- non-crystalline In-Ga oxide of metal composition In:Ga = 2:1, O atom (bonded to 2 In and 1 Ga; 3.67 Å from the defect) at interstitial H (charge +1; as a hydroxyl; nearest metals Ga at 2.4 Å, In at 2.4 Å, Ga at 2.6 Å, Ga at 2.6 Å and In at 2.8 Å): HSE06 on r2SCAN geometries (remark: such values missed their lab check; a learned potential made the glass; includes a lasting rearrangement of the glass) electric quadrupole coupling constant C_Q of the O-17 nucleus 5.83 MHz